Simulation summary

transition-state theory on r2SCAN+rVV10 (no better than guessing on published processes) run on pristine Mo(110) compared with an amorphous Si3N4 surface carrying 4.3 NH2 and 4.3 NH groups per nm², initial uptake of MoCl5 after the inhibitor trichloro(propyl)silane (100 Pa; a full layer wherever it stays), precursor partial pressure 10 Pa (remark: this method missed its lab check on sticking probabilities; first steps on ideal surfaces, not a film's selectivity; one patch of a glass that a learned potential made; the slab has a lower form; this approach missed its lab check on selectivity; uptake on Mo(110) is rough; uptake on Si3N4 is rough) finished: log10 of the relative uptake rate on Mo(110) versus Si3N4 at 250 °C = 17.5
B2GP-PLYP-D3(BJ)//ωB97X-D3(BJ) run on gas-phase dissociative ionization e⁻ + SnH3(NHMe) → SnH3 + NHMe⁺ (rearranged) + 2 e⁻ (remark: not checked against measurements) finished: thermochemical onset at 0 K = 8.78 eV